DFT results

With harmonic transition-state theory on optB88-vdW//rev-vdW-DF2, we obtain for the reaction CoCp2* → Co(cyclo[CCHCHCHCH])(Cp)* + H* on Co/Si-terminated CoSi(100) (remark: the same calculation in rev-vdW-DF2 missed its lab check on barriers) a log10 of the forward rate constant in s⁻¹ (200 °C) of 11.0, a log10 of the forward rate constant in s⁻¹ (300 °C) of 11.2, a log10 of the forward rate constant in s⁻¹ (400 °C) of 11.4, a log10 of the backward rate constant in s⁻¹ (300 °C, per site at unit coverages) of 2.8 and a log10 of the reaction probability per collision from the gas (300 °C) of 0.0. Calculations on the reaction Ti(N(CH3)2)2* + H* → Ti(N(CH3)2)* + HN(CH3)2* on Al-terminated Al3Ti(110) with harmonic transition-state theory on r2SCAN+rVV10//rev-vdW-DF2 (remark: the same calculation in rev-vdW-DF2 missed its lab check on barriers; may include the slab's own magnetism; the saddle is only one stage's, and another may be higher; DFT didn't follow the whole path) yield a log10 of the forward rate constant in s⁻¹ (200 °C, per site at unit coverages) of -3.6, a log10 of the forward rate constant in s⁻¹ (300 °C, per site at unit coverages) of -0.5 and a log10 of the forward rate constant in s⁻¹ (400 °C, per site at unit coverages) of 1.6. Calculations on the reaction AlH(hfac)* → AlH* + hfac* on Al-terminated θ-CuAl2(001) (hfac: hexafluoroacetylacetonate) with harmonic transition-state theory on rev-vdW-DF2 (remark: this method missed its lab check on barriers; the barrier may be too low, as DFT didn't follow the whole path; DFT didn't follow the whole path) yield a log10 of the forward rate constant in s⁻¹ (200 °C) of 0.3, a log10 of the forward rate constant in s⁻¹ (300 °C) of 2.6 and a log10 of the forward rate constant in s⁻¹ (400 °C) of 4.3. Calculations on CH₂CH* dissociation into CH₂* and CH* on Rh(211) with harmonic transition-state theory on optB88-vdW//rev-vdW-DF2 (remark: the same calculation in rev-vdW-DF2 missed its lab check on barriers) yield a log10 of the forward rate constant in s⁻¹ (200 °C) of 1.7, a log10 of the forward rate constant in s⁻¹ (300 °C) of 3.6, a log10 of the forward rate constant in s⁻¹ (400 °C) of 5.0 and a log10 of the backward rate constant in s⁻¹ (300 °C, per site at unit coverages) of 1.5. With harmonic transition-state theory on r2SCAN+rVV10//rev-vdW-DF2, we obtain for the loss of one O atom from adsorbed MoO₂I₂ to the Mo(321) surface, leaving MoOI₂* and O* (remark: the same calculation in rev-vdW-DF2 missed its lab check on barriers; it probably has a faster way to split; further bonds break past the saddle) a log10 of the forward rate constant in s⁻¹ (200 °C) of 10.6, a log10 of the forward rate constant in s⁻¹ (300 °C) of 11.0, a log10 of the forward rate constant in s⁻¹ (400 °C) of 11.2 and a log10 of the reaction probability per collision from the gas (300 °C) of 0.0. Calculations on C₂H₅* → C₂H₄* + H* on Si/Ti-terminated Ti₅Si₃(0001) with harmonic transition-state theory on r2SCAN+rVV10//rev-vdW-DF2 (remark: the same calculation in rev-vdW-DF2 missed its lab check on barriers; run without spin, with rev-vdW-DF2's change with spin added; the program warned about an electronic state; the barrier may be too low, as DFT didn't follow the whole path) yield a log10 of the forward rate constant in s⁻¹ (200 °C) of 4.3, a log10 of the forward rate constant in s⁻¹ (300 °C) of 5.8, a log10 of the forward rate constant in s⁻¹ (400 °C) of 6.8 and a log10 of the backward rate constant in s⁻¹ (300 °C, per site at unit coverages) of -1.8. Calculations on the splitting of adsorbed BN into boron and nitrogen adatoms on the ruthenium/silicon-terminated (110) face of RuSi with the CsCl crystal structure with harmonic transition-state theory on optB88-vdW//rev-vdW-DF2 (remark: the same calculation in rev-vdW-DF2 missed its lab check on barriers; the surface itself rearranges; only an estimate, as no saddle converged) yield a log10 of the forward rate constant in s⁻¹ (200 °C) of -2.9, a log10 of the forward rate constant in s⁻¹ (300 °C) of -0.2, a log10 of the forward rate constant in s⁻¹ (400 °C) of 1.7 and a log10 of the backward rate constant in s⁻¹ (300 °C, per site at unit coverages) of 9.9. Calculations on the reaction Al(EtCp)(CH3)* → Al(CH3)* + (EtCp)* on Al-terminated RuAl(100) with harmonic transition-state theory on r2SCAN+rVV10//rev-vdW-DF2 (remark: the same calculation in rev-vdW-DF2 missed its lab check on barriers; only an estimate, as no saddle converged) yield a log10 of the forward rate constant in s⁻¹ (200 °C) of -0.6, a log10 of the forward rate constant in s⁻¹ (300 °C) of 1.8, a log10 of the forward rate constant in s⁻¹ (400 °C) of 3.5 and a log10 of the backward rate constant in s⁻¹ (300 °C, per site at unit coverages) of 5.7. Calculations on the reaction cyclo[CCCCH(O)CH]* → CCHCH(O)CC* on Ru(10-15) with harmonic transition-state theory on r2SCAN+rVV10//rev-vdW-DF2 (remark: the same calculation in rev-vdW-DF2 missed its lab check on barriers) yield a log10 of the forward rate constant in s⁻¹ (200 °C) of 5.7, a log10 of the forward rate constant in s⁻¹ (300 °C) of 7.0, a log10 of the forward rate constant in s⁻¹ (400 °C) of 7.9 and a log10 of the backward rate constant in s⁻¹ (300 °C) of 0.1. Calculations on Hf(NH)Br₂* → Hf(NH)Br* + Br* on Hf/N-terminated HfN(100) with harmonic transition-state theory on RPBE//rev-vdW-DF2 (remark: the program warned about an electronic state) yield a log10 of the forward rate constant in s⁻¹ (200 °C) of 8.1, a log10 of the forward rate constant in s⁻¹ (300 °C) of 8.8, a log10 of the forward rate constant in s⁻¹ (400 °C) of 9.4 and a log10 of the backward rate constant in s⁻¹ (300 °C, per site at unit coverages) of 6.7. With harmonic transition-state theory on RPBE//rev-vdW-DF2, we obtain for SiH₃OC(CH₃)(CHC(CH₃)(O))* → SiH₃* + acac* on Cu(111) (acac: acetylacetonate) (remark: a lower, chelated state may have been missed; it probably has a faster way to split; the reactant is unbound in this method, so this means little) a log10 of the forward rate constant in s⁻¹ (200 °C) of 6.3, a log10 of the forward rate constant in s⁻¹ (300 °C) of 7.4 and a log10 of the forward rate constant in s⁻¹ (400 °C) of 8.2. With harmonic transition-state theory on RPBE//rev-vdW-DF2, we obtain for the reaction TiCl4* + SiCl3* → TiCl3* + SiCl4* on Si-terminated C49-TiSi2(021) (axes a < c < b) (remark: the path may rise further; only an estimate, as no saddle converged; further bonds break past the saddle) a log10 of the forward rate constant in s⁻¹ (200 °C, per site at unit coverages) of 8.4, a log10 of the forward rate constant in s⁻¹ (300 °C, per site at unit coverages) of 9.0 and a log10 of the forward rate constant in s⁻¹ (400 °C, per site at unit coverages) of 9.5.